Calculated properties

amorphous hydrogenated silicon carbonitride (a-SiCN:H) containing 39 at.% hydrogen (Si$_{36}$N$_{22}$C$_{28}$H$_{54}$ model), reaction Si-N + HF → Si-F + H-N of one molecule with one Si-N bond, for cleavage of one 1.76 Å bond selected for low transition-state energy, the Si under attack bound to 1 H, 1 N and 2 C, the leaving N to 3 Si at 106° and 117° from the bond
functional: rev-vdW-DF2 on r²SCAN+rVV10 geometries
remark: the same calculation in r2SCAN+rVV10 missed its lab check on reaction energies; the glass is a bond-switching model
product-state energy with the free molecule plus empty glass as the zero of energy (negative = more stable): -1.10 eV

charge-compensated Pb-doped tetragonal ZrO$_{2}$ (P42/nmc) with Pb on 3.12% of cation sites and vacancies on 1.56% of O sites, σ = 0, single SQS configuration, Zr$_{31}$PbO$_{63}$
functional: DFT (PBEsol)
remark: not checked against measurements
shortest axis of the pseudocubic unit cell: 5.082 angstrom
length of the middle pseudocubic axis: 5.082 angstrom
largest pseudocubic lattice parameter: 5.190 angstrom

pair of neutral P and Ar atoms in vacuum, lowest state found, a positive value means Ar is the positive end of the dipole
functional: scalar-relativistic r²SCAN
permanent dipole moment (PDM) at R = 1 Å: 3.14 D
permanent dipole moment (PDM) at R = 1.1 Å: 3.31 D
permanent dipole moment (PDM) at R = 1.2 Å: 3.49 D
permanent dipole moment (PDM) at R = 1.3 Å: 3.64 D
permanent dipole moment (PDM) at R = 1.4 Å: 3.73 D
permanent dipole moment (PDM) at R = 1.5 Å: 3.75 D

clean tungsten (110) surface, reaction HfCp(OMe)3 → C8H13HfO3* + H* (by C-H scission; HfCp(OMe)3 = (cyclopentadienyl)trimethoxohafnium) at a full inhibitor layer of (dimethylamino)trimethylsilane (bound by SiMe3(NMe2) → SiC5H14N* + ½ H2; 2.0 per nm²), lateral cell area: 1.48 nm²
functional: r²SCAN+rVV10
remark: the inhibitors move aside, over an unknown barrier
Bader charge of the reacting C atom at the transition state: 0.35 e
Bader charge of the reacting H atom at the transition state: -0.10 e

PtCl2(CO)2(ad) + SiH3(ad) → PtCl(CO)2(ad) + SiH3Cl(ad) on PtSi(011) (Si termination, b < a < c)
functional: harmonic transition-state theory on rev-vdW-DF2
remark: this method missed its lab check on barriers; a bond is so stretched that an adsorbate may be little more than its pieces; the barrier may be far too high, as the path may not begin at the reactant's lowest pose; further bonds break past the saddle
common logarithm of the rate constant of the back reaction in s⁻¹ per site, at 300 °C and unit coverages: 8.7

(2×1) reconstruction of clean Si(001), band of the symmetric Si-Cl stretch of Cl bonded to Si (one mode per cell) at the reacting site after the step SiH2Cl2(g) → SiHCl2* + H* (at the two atoms of one dimer (bare Si and bare Ge)), lateral cell size 2.4 nm²
functional: DFT (PBEsol)
remark: not checked against measurements; the product may have lower forms; rough, from few k-points
infrared band strength per cell, summed over the two in-plane axes: 2.3 km/mol

palladium cadmium selenide Pd$_{5}$CdSe (P4/mmm), r2SCAN-relaxed structure
functional: hybrid DFT (HSE06)
v$_{F}$ (Fermi-surface average): 5.99 ×10⁵ m/s

gas-phase dissociation InMe2(iPr)⁺ → InMe2 + iPr⁺
functional: ωB97M-V//ωB97X-D3(BJ)
remark: not checked against measurements
ΔE$_{diss}$(0 K): 2.28 eV

amorphous InGaZnO4, Zn atom (neighbours O at 1.87, 1.91, 1.98 and 2.04 Å; nearest metal Zn at 2.83 Å), defect-free, quenched sample 7
functional: LAK ΔSCF on r²SCAN geometries
remark: not checked against measurements; a learned potential made the glass
zinc 2p core-level binding energy minus its mean value in the film without defects: -0.28 eV

Zr (P6$_{3}$/mmc), 1/3[-1-123](11-22) slip
functional: LDA on r²SCAN geometries
remark: not checked against measurements
unstable SFE with both in-plane and out-of-plane relaxation: 722 mJ/m²

m-HfO$_{2}$, interstitial Cu adjacent to N substituting for O (Cu$_{i}$–N$_{O}$), charge-state-specific ground-state geometry
functional: hybrid DFT (HSE06)
remark: its two charges lie on unlike sites or axes; not checked against measurements
(+/0) level relative to the valence band maximum: 2.24 eV
pressure coefficient of the energy separation from the VBM up to the (+1/0) level: 0 meV/GPa
pressure coefficient of E$_{C}$ − ε(+1/0): 0 meV/GPa

cyclo[C(C(C)(CH$_{3}$))CHCHC(CO)CHCH]* → cyclo[C(C(C)(CH$_{2}$))CHCHC(CO)CHCH]* + H* on Ru(10-11)
functional: harmonic transition-state theory on RPBE//rev-vdW-DF2
lg(k$_{fwd}$/s⁻¹) at 200 °C: 4.4
lg(k$_{fwd}$/s⁻¹) at 300 °C: 5.9
lg(k$_{fwd}$/s⁻¹) at 400 °C: 6.9
common logarithm of the rate constant of the back reaction in s⁻¹ per site, at 300 °C and unit coverages: 4.6

LaPt intermetallic (Cmcm), r2SCAN-optimized geometry with lattice parameters a < c < b
functional: DFT (r2SCAN)
resistivity–mean free path product for transport along a, constant-λ approximation: 11.5 ×10⁻¹⁶ Ω m²
(ρ₀λ)_b, constant mean free path: 15.1 ×10⁻¹⁶ Ω m²
product of bulk resistivity and electron mean free path for current along c, with constant mean free path: 8.53 ×10⁻¹⁶ Ω m²
ratio λ/⟨σ⟩ of mean free path to direction-averaged conductivity (constant λ): 11.1 ×10⁻¹⁶ Ω m²

In-Ga-Zn oxide (amorphous, 2:1:1 metal atomic ratio), In atom (neighbours O at 2.09, 2.12, 2.19, 2.24 and 2.33 Å; H at 2.07 Å; nearest metal Zn at 3.05 Å; 2.07 Å from the defect) at interstitial H (charge 0; as H on metal; nearest metals Zn at 1.7 Å, In at 2.1 Å, Zn at 2.6 Å, In at 2.8 Å and In at 3.0 Å)
functional: DFT (r2SCAN)
remark: a learned potential made the glass; the structure isn't a minimum in HSE06; this form is never the stable one in HSE06
integrated s spin density within the atom's PAW sphere: -0.004 electrons
α minus β p-electron population in the atom's PAW sphere: 0.002 electrons
n$_{d}$↑ − n$_{d}$↓ in the atom's PAW sphere: 0.008 electrons

sphalerite-structure AlN:Y (16.7 at.% of cations), σ = 0, single SQS configuration, Al$_{40}$Y$_{8}$N$_{48}$
functional: DFT (PBEsol)
remark: not checked against measurements
a-axis lattice constant: 4.514 angstrom

gas-phase DEA reaction CuHF + e⁻ → CuF + H⁻
functional: ωB97M-V//ωB97X-D3(BJ)
remark: not checked against measurements
thermochemical threshold at 0 K: 1.13 eV

gaseous BF3, name: boron trifluoride
functional: CCSD(T)//ωB97X-D3(BJ)
remark: not checked against measurements; the ion is at best metastable
adiabatic electron affinity E$_{ea}$: -0.64 eV
vertical photodetachment energy of the anion: 0.91 eV

Ag(100) slab, initially bare, with Cl surface coverage of 0.8 atoms per square nanometre, reaction HCl(g) → Cl(surface) + 1/2 H2(g), lateral cell area of 1.33 nm²
functional: rev-vdW-DF2//r²SCAN+rVV10
remark: r2SCAN+rVV10 missed its lab check
integral reaction energy at this coverage, averaged from zero coverage: -0.92 eV

ZrO$_{2}$ in the polar orthorhombic phase (space group Pca2_1, No. 29) with uncompensated V_O on 1.56% of O sites, (111)-oriented film, 0% biaxial strain, Zr$_{32}$O$_{63}$ supercell
functional: r²SCAN+rVV10
volume per cation site: 33.83 Å3
mean anion polar displacement (fluorite reference): 0.298 angstrom
average in-plane stress (positive = tensile, negative = compressive): 0.0 GPa

α-Si$_{3}$N$_{4}$ (P31c), B substituting for N (B$_{N}$), 2a site, CN = 3 (Si), d$_{avg}$ = 1.73 Å
functional: DFT (r2SCAN)
boron Bader net charge at a total defect charge of +2: -0.68 e
boron Bader net charge at a total defect charge of +1: -1.23 e
boron Bader net charge at a total defect charge of 0: -1.80 e
boron Bader net charge at a total defect charge of -1: -2.57 e
boron Bader net charge at a total defect charge of -2: -3.05 e

In-Ga-Zn oxide (amorphous, 2:3:1 metal atomic ratio), O atom (neighbours Ga at 1.87 Å (which has 3 O), Ga at 1.90 Å (5 O), Ga at 1.96 Å (5 O); 3.82 Å from the defect) at an O vacancy holding one H (charge -1; as H on metal; the missing O was bonded to 1 In and 2 Ga; nearest metals Ga at 2.0 Å, In at 2.1 Å, Ga at 2.2 Å, Ga at 2.6 Å and Ga at 3.4 Å)
functional: DFT (r2SCAN)
remark: not checked against measurements; a learned potential made the glass; it may ionize in a larger cell; metals trap two of the electrons, and in HSE06 such forms are almost never as stable as charge +1; without the cell's charged background, about 0.2 eV higher per unit of positive charge; with the core hole its sign may differ
initial-state O 1s core-level shift (CLS) from the mean O binding energy in the defect-free film: -0.48 eV
initial-state O 1s core-level binding energy shift relative to the same atom in the defect-free structure: 0.36 eV

non-crystalline Ga-Zn oxide of metal composition Ga:Zn = 1:5, O atom (bonded to 1 Ga and 3 Zn; 3.37 Å from the defect) at interstitial H (charge -1; as H on metal; nearest metals Zn at 1.6 Å, Zn at 2.7 Å, Zn at 2.8 Å, Zn at 3.0 Å and Zn at 3.2 Å)
functional: LAK on r²SCAN geometries
remark: such values missed their lab check; a learned potential made the glass; usually not the lowest form at this charge; includes a lasting rearrangement of the glass
oxygen-17 quadrupolar coupling C_Q: -2.61 MHz

TiN(001)/amorphous SiO$_{2}$/TiN(001) with an excess of 1.7 O atoms nm⁻², N atom (bonded to 1 Si at 1.74 Å and 4 Ti at 2.13 to 2.51 Å; 0.7 Å outside the electrode's outer plane) in a stack
functional: LAK ΔSCF on r²SCAN geometries
remark: atoms' shifts narrowly missed their lab check; one small model of the interface
N 1s CEBE (zero at E$_{F}$, scale calibrated to one measured line): 396.84 eV
N 1s core-level shift (CLS) with respect to the mean line inside the electrode: -0.33 eV

vanadium on W's site beside C on S's site in free-standing monolayer 2H-WS2
functional: r²SCAN+rVV10
q at E$_{F}$ = E$_{VBM}$ + E$_{g}$/2: -1 e

Ni substituting for Si at the asymmetric 104° grain boundary (2 -3 5)/(-1 0 -1) in MnP-type NiSi, lowest-energy of the configurations sampled, 3.16 antisite atoms nm⁻²
functional: r²SCAN + Landauer transport
remark: this method missed its lab check on pure metals' clean boundaries; a lower structure may exist; may not be converged
specific resistance: 1.81 fΩ m²
mean probability of electron backscattering into the (2 -3 5) grain for incidence from that grain: 50.2 %
mean probability of electron backscattering into the (-1 0 -1) grain for incidence from that grain: 53.9 %
Landauer conductance per unit area: 0.2874 ×10¹⁵ S/m²

a Ge dangling bond (backed by two Si and one Ge) near the interface of SiO2 on relaxed Si0.25Ge0.75(001), 1.4 Å into the Si0.25Ge0.75 from interface 1, total charge +1, reaction: Ge-H + H on an anion → bare Ge + H2
functional: r²SCAN + harmonic transition-state theory
remark: one path at one site in one model; only H's modes are counted; no tunnelling; the same calculation in HSE06 missed its lab check
hydrogen-to-deuterium isotope effect on the backward reaction rate at 125 °C: 2.5
hydrogen-to-deuterium isotope effect on the backward reaction rate at 400 °C: 2.2

monoclinic (P21/c) ZrO2 with N on 3.12% of the anion sites and F on 3.12% of the anion sites, Zr$_{32}$O$_{60}$N$_{2}$F$_{2}$ periodic cell, no epitaxial constraint, relaxed lattice
functional: hybrid DFT (HSE06)
remark: not checked against measurements
shortest axis of the pseudocubic unit cell: 5.164 angstrom
length of the middle pseudocubic axis: 5.198 angstrom
largest pseudocubic lattice parameter: 5.327 angstrom

CF2 adsorbed on α-cristobalite SiO2(101) with 2.4 OSiMe3 and 2.4 OH per nm², coverage 0.61 per nm², reacted: CHF2 (with H from the surface, on C)
functional: HSE06-D3//r²SCAN+rVV10
remark: not checked against measurements; one of several forms of this termination; other products may be lower
reactive adsorption energy E$_{ads}$ vs. gas-phase adsorbate (more negative = stronger binding): -2.83 eV

cubic SrTiO$_{3}$ (Pm-3m), Na substituting for Sr (Na$_{Sr}$)
functional: DD-RSH-CAM
distance between Na and its nearest neighbor O in the +1 charge state: 2.28 angstrom
distance of the Na atom from the lattice site, charge +1: 0.24 angstrom
distance between Na and its nearest neighbor O in the -1 charge state: 2.71 angstrom
distance of the Na atom from the lattice site, charge -1: 0.04 angstrom

O_i in an m-ZrO$_{2}$(010) stack with TiN(001) electrodes on both sides, electrode side of interface 1, 4.1 Å from the interface, 9.2×10¹³ /cm²
functional: DFT (PBEsol)
remark: one site in one model; the defect moves or rebonds away from this site; only metastable here
Bader effective charge of the O atom (negative = electrons gained): -1.38 e

gas-phase reaction Ir(EtCp)(cod) → Ir(EtCp) + cod, cod: 1,5-cyclooctadiene
functional: a collision-limit estimate on ωB97M-V//PBE0-D3(BJ) with Lindemann falloff
remark: not checked against measurements; the products need a change of spin
common logarithm of an upper bound to k in s⁻¹ at 300 °C, N$_{2}$ bath gas at 100 Pa: -22.2

non-crystalline In-Ga oxide of metal composition In:Ga = 2:1, In atom (with a share of the trapped electrons; neighbours O at 2.07, 2.13, 2.17 and 2.34 Å; nearest metal Ga at 2.88 Å; 1.51 Å from the defect) at an O vacancy (charge 0; the missing O was bonded to 2 In and 1 Ga; nearest metals In at 1.5 Å, In at 1.8 Å, Ga at 1.9 Å, Ga at 3.5 Å and In at 3.6 Å)
functional: DFT (r2SCAN)
remark: not checked against measurements; a learned potential made the glass; with the core hole its sign may differ
initial-state In 1s core-level shift (CLS) from the mean In binding energy in the defect-free film: -0.10 eV
initial-state In 1s core-level binding energy shift relative to the same atom in the defect-free structure: 0.48 eV